Simulation summary

Compound & Symmetry & System & Theory & Remark & Result \\
\hline
Pca2₁ HfO$_{2}$ with 6.25% In on cation sites, compensated by vacancies on 1.56% of O sites & - & stress-free, one quasi-random Hf30In2O63 cell, lowest unconstrained path found for polarization reversal in 32 formula units & r2SCAN+rVV10 & not checked against measurements & switching barrier 58.3 meV per formula unit \\
freestanding Hf$_{0.5}$Zr$_{0.5}$O$_{2}$ membrane with (010) faces and 2 cation layers, derived from the polar oIII polymorph (Pca2_1) & - & polar axis c, Hf and Zr in alternate planes, with 2 H2O taken up on each face per 27 Å² cell & r2SCAN on r2SCAN+rVV10 geometries & not checked against measurements & energy relative to the bulk monoclinic (P21/c) phase and free H2O at 0 K -52.6 meV per cation; energy of the crystal that it was cut from relative to the bulk monoclinic (P21/c) phase 54.6 meV per cation \\
clean (110) facet of W & - & reaction HfCpCl3 → C5H4Cl3Hf* + H* (by C-H scission; HfCpCl3 = trichloro(cyclopentadienyl)hafnium) at a full inhibitor layer of acetic acid (bound by AcOH → C2H3O2* + ½ H2; 7.4 per nm²), less one molecule per cell,, 1.48 nm² cell & r2SCAN+rVV10 & not checked against measurements; from a constrained structure, not a true saddle & transition-state energy (relative to the separated reactants) 3.31 eV; activation barrier (from the adsorbed state) 3.73 eV; shift of the transition-state energy by the inhibitor (inhibited less uninhibited surface, each at its best site) 6.21 eV \\
monoclinic ZrO$_{2}$ & - & $\mathrm{H_{i}}$-$\mathrm{C_{O}}$ complex, charge 0, spin 1/2, on the O site with 3 Zr at a mean 2.09 Å, about C1 symmetry, nucleus: O with 4 Zr at 2.16 to 2.27 Å, 2.88 Å from the atom with the most spin & DFT-HSE06 & this charge is never the stable one & isotropic ¹⁷O hyperfine coupling a -11.9 MHz; axial ¹⁷O hyperfine coupling b (A∥ = a + 2b) -4.23 MHz; quadrupole coupling eQVzz/h of ¹⁷O -0.72 MHz; field-gradient asymmetry η 0.65; net spin on the atom (in its Voronoi cell) 0.030 electrons; net s spin on the atom (in its PAW sphere) 0.001 electrons \\
Rh substituting for Ru in amorphous Ru$_{50}$Zr$_{50}$ & - & mean over sites & DFT-r2SCAN & not checked against measurements; a learned potential made the glass & substitution energy (against bulk Rh and bulk Ru) -0.78 eV \\
wurtzite AlN with 16.7% Ca and 16.7% Ge on the cation sublattice & - & stress-free, one quasi-random Al32Ca8Ge8N48 cell & DFT-PBEsol & - & longitudinal sound speed along c at open circuit 8.88 km/s \\
CH$_{3}$O* on Si-terminated tetragonal MoSi$_{2}$(112) & - & 1.24 nm² cell & RPBE//rev-vdW-DF2 & not checked against measurements; the surface itself rearranges; may be far too high, as forms that rebuild the surface were set aside & mean formation energy per adsorbate (10.5 per nm², against CH4(g), H2O(g) and H2(g)) 1.23 eV; mean formation energy per adsorbate (11.3 per nm², against CH4(g), H2O(g) and H2(g)) 1.42 eV; mean formation energy per adsorbate (12.9 per nm², against CH4(g), H2O(g) and H2(g)) 2.00 eV \\
intact O$_{2}$ molecule in the interstitial space of amorphous In–Ga–Zn oxide (In/Ga/Zn = 1/1/2) & - & at a site beside a void where it rests at charge 0 as a triplet O2 molecule, with O bonded to no metal, and O bonded to no metal & DFT-HSE06 & a learned potential made the glass; not checked against measurements, and a related check on crystals missed; one site in one model & transition level below conduction band (0/-2) 0.58 eV; transition level below conduction band (0/-1) 0.98 eV; transition level below conduction band (-1/-2) 0.18 eV \\
MoOBr$_{3}$ on Mo/N-terminated β-Mo$_{2}$N(001) & - & - & detailed balance with unit sticking on r2SCAN+rVV10//rev-vdW-DF2 & the same calculation in rev-vdW-DF2 missed its lab check on binding energies & log10 of the desorption rate constant in s⁻¹ (200 °C) -44.5; log10 of the desorption rate constant in s⁻¹ (300 °C) -33.4; log10 of the desorption rate constant in s⁻¹ (400 °C) -25.6 \\
bare TiN(100) versus amorphous SiO2 with 4.1 OH per nm² & - & initial uptake of MoOCl4 after the inhibitor acetylacetone (enol) (100 Pa; a layer with a one-molecule gap in each cell wherever it stays), precursor at 10 Pa & transition-state theory on optB88-vdW//r2SCAN+rVV10 (no better than guessing on published processes) & r2SCAN+rVV10 missed its lab check on sticking probabilities; first steps on ideal surfaces, not a film's selectivity; one patch of a glass that a learned potential made; the slab has a lower form; this approach missed its lab check on selectivity; uptake on TiN(100) may be too high & log10 of the uptake rate on TiN(100) over that on SiO2 (250 °C) 1.1; log10 of the uptake rate on TiN(100) over that on SiO2 (400 °C) 1.9 \\
Ta5N6 & P63/mcm & Al on N's site & PBEsol on r2SCAN geometries & not checked against measurements & solution energy (against bulk Al and N2) 2.95 eV \\
gas-phase dissociative electron attachment e⁻ + TiCpH2 → TiH2⁻ + Cp & - & - & r2SCAN-D4//ωB97X-D3(BJ) & not checked against measurements; a ground state's spin is unsure & thermochemical threshold energy at 0 K 3.34 eV \\
Bi_ad on free-standing ML phosphorene & - & - & DFT-HSE06 & a charge is only barely stable & highest stable charge 1 e; lowest stable charge -1 e \\
loss of OH from Pb(OH)$_{3}$ to give Pb(OH)$_{2}$ in the gas phase & - & - & PBE0-D3(BJ)//ωB97X-D3(BJ) & not checked against measurements & bond dissociation energy at 0 K 0.94 eV \\
the third transition state in the aqueous cleavage of the Si-O bond of Si(OH)F2-OSiH3 (a cluster model of SiO2) by HF & - & 3 further explicit waters, etchant at 1 mol/L, associative path; at this point: Si-O breaks & ωB97M-V/SMD//B3LYP-D4 & - & Si-O Wiberg bond order (bond to the leaving group) 0.14; intrinsic atomic orbital charge on the central Si 2.08 e; intrinsic atomic orbital charge on the leaving O -0.89 e \\
the gas-phase ligand exchange Nb(CH3)3Cl2 + AlH3 → NbH(CH3)2Cl2 + AlH2(CH3) & - & - & transition-state theory with Eckart tunneling on PW6B95-D3(BJ)//ωB97X-D3(BJ) & not checked against measurements; overstated, as the saddle lies below the reactants & log10 of the rate constant in cm³ molecule⁻¹ s⁻¹ (100 °C, high-pressure limit) -9.4; log10 of the rate constant in cm³ molecule⁻¹ s⁻¹ (200 °C, high-pressure limit) -9.3; log10 of the rate constant in cm³ molecule⁻¹ s⁻¹ (300 °C, high-pressure limit) -9.4; log10 of the rate constant in cm³ molecule⁻¹ s⁻¹ (400 °C, high-pressure limit) -9.6 \\
rutile TiO$_{2}$ with 1 Ti replaced by Si in a supercell of 8 formula units & - & (110) film clamped to the lattice of RuO2, space group P1, the ideal rutile cell's axes a ≤ b & PBEsol on r2SCAN+rVV10 geometries & not checked against measurements; for one orientation of the dopants & mean Born effective charge of O along a -2.94 e; mean Born effective charge of O along b -2.95 e; mean Born effective charge of O along c -3.30 e \\
otherwise clean Si(001)-2×1 & - & reaction Cl* + H* → HCl(g) (recombinative desorption) at neighbouring atoms of two dimers in one row (Si-Cl and Si-H), 2.36 nm² cell & HSE06-D3(BJ)//r2SCAN+rVV10 & r2SCAN+rVV10 missed its lab check on barriers; no saddle was found & activation barrier 2.67 eV \\
CH$_{3}$C(CH$_{2}$)C(C)CH$_{2}$ on Ru(10$\bar{1}$5) & - & - & rev-vdW-DF2 & - & net Bader charge on the adsorbate -0.79 e; work function change on adsorption (one adsorbate per 1.35 nm²) -0.37 eV; highest harmonic wavenumber of the adsorbate 3107 cm-1 \\
CH$_{3}$O(a) → CH$_{3}$(a) + O(a) on the Pt(111) facet & - & - & rev-vdW-DF2 & - & C-O distance in the transition state (breaking bond) 1.88 Å; magnitude of the transition state's imaginary frequency (rigid slab) 565 cm-1; net Bader charge on the adsorbate in the transition state -0.40 e; zero-point correction to the forward barrier -0.09 eV \\
ZnGaInO$_{4}$ & P2/m, #10 & $\mathrm{N_{O}}$-$\mathrm{F_{O}}$ complex, with its cations ordered, in its lowest form at each charge & DFT-r2SCAN & not checked against measurements & relaxation volume (charge 0) 2.8 Å³; slope of the formation energy with tensile biaxial strain in the (001) plane (charge 0) -50 meV/%; slope of the formation energy with tensile strain under uniaxial stress along [100] (charge 0) -28 meV/% \\
S at the asymmetric 31° grain boundary (-5 -3 4)/(-3 2 1) in θ-CuAl2 & - & lowest arrangement found, 3.63 solute atoms per nm² & DFT-r2SCAN & the solute changed the boundary's structure; a lower structure may exist & shortest S-Al distance 2.27 Å; mean Voronoi volume of the S solute atoms 19.8 Å³ \\
gas-phase reaction W(C6H6)2 → W(C6H6) + C6H6 & - & - & a collision-limit estimate on CCSD(T)//PBE0-D3(BJ) with Lindemann falloff & not checked against measurements; a ground state's spin is unsure; the products need a change of spin & log10 of an upper bound on the rate constant in s⁻¹ (300 °C, in 100 Pa of N2) -16.7 \\
gaseous MgI2⁻ & - & doublet, anion of: magnesium diiodide & ωB97X-D3(BJ) & - & Mg-I distance (center to ligand) 2.672 Å; I-Mg-I angle 115 degrees \\
an As dangling bond (backed by one As, one Ga and one In) near the interface of Al2O3 on As-terminated In0.5Ga0.5As(001) & - & 1.3 Å into the In0.5Ga0.5As from interface 2, the lower As-terminated (001) face of In0.5Ga0.5As against Al2O3 & DFT-HSE06 & one site in one model; one charge is only metastable; the defect moves or rebonds away from this site; this method failed its lab check on Si and SiC & transition level above valence band of In0.5Ga0.5As (+1/-1) -0.08 eV \\
beta-Ga$_{2}$O$_{3}$ & - & point defect $\mathrm{W_{Ga}}$, on the Ga site with 6 O neighbours at a mean 2.00 Å, net spin 1 μB at charge +2 and 2 μB at charge +1 & HISS & the carrier changes its orbital on the way; the host also self-traps holes; from an extrapolated curve; such barriers missed their lab check, and real ones can be far lower & classical capture barrier from the configuration-coordinate curves (hole capture at charge +1) 1.37 eV \\
Ruddlesden-Popper Sr2ZrO4 & - & stress-free & DFT (LDA) & not checked against measurements & energy relative to 1 perovskite SrZrO3 + 1 rock-salt SrO 133.6 meV per formula unit \\
amorphous In-Ga oxide (In:Ga = 1:1) & - & In atom (with a share of the trapped electrons; neighbours O at 2.12, 2.34, 2.34, 2.40 and 2.43 Å; nearest metal In at 2.93 Å; 4.24 Å from the defect) at interstitial H (charge -1; as a hydroxyl; nearest metals Ga at 2.5 Å, In at 2.6 Å, Ga at 2.8 Å, In at 3.2 Å and In at 3.3 Å) & LAK on r2SCAN geometries & such values missed their lab check, which had only other elements; a learned potential made the glass; metals trap two of the electrons, and in HSE06 such forms are almost never as stable as charge +1 & quadrupole coupling C_Q of ¹¹⁵In -276 MHz; field-gradient asymmetry η 0.45 \\
MoO(CH$_{3}$)Cl(a) → Mo(CH$_{3}$)Cl(a) + O(a) on the Mo(110) facet & - & - & RPBE//rev-vdW-DF2 & - & activation barrier from the adsorbed reactant 0.08 eV \\
two-atom system of uncharged As and Re in free space & - & lowest electronic state found, head-on collision, by centre-of-mass energy & scalar-relativistic ωB97M-V & not checked against measurements; lacks spin-orbit coupling, which matters here & distance of closest approach (at 1 eV) 1.811 Å; distance of closest approach (at 3 eV) 1.737 Å; distance of closest approach (at 10 eV) 1.596 Å; distance of closest approach (at 30 eV) 1.404 Å; distance of closest approach (at 100 eV) 1.141 Å; distance of closest approach (at 300 eV) 0.902 Å \\
2H-MoSe2 & P63/mmc & interstitial N, with the pure elements as reservoirs & DFT-HSE06 & not converged with the cell's size; a lower state may be missing; not checked against measurements & formation energy with Fermi level at valence band top (charge +1) 2.84 eV \\
oxygen interstitial (O_i) in a-In-Ga-Zn-O with In:Ga:Zn = 2:1:1 & - & at a site where it rests at charge 0 as a peroxide ion, with O bonded to Ga at 1.87 Å, In at 2.22 Å, and O bonded to Zn at 2.12 Å, In at 2.13 Å, In at 2.50 Å, Fermi level at the conduction band minimum, against ½O2 & DFT-r2SCAN & a learned potential made the glass; not checked against measurements, and a related check on crystals missed; one site in one model & formation energy (charge 0) 1.08 eV \\